Simulation summary

With WC, we obtain for CaCu5-type Co5La a magnetic moment of 1.17 μB/atom. Experimentally, it has a saturation moment per atom of 1.18 μB (CaCu5 type, 4.2 K).